r2SCAN run on LiPS (P21/m) finished: heat of formation = -0.75 eV per atom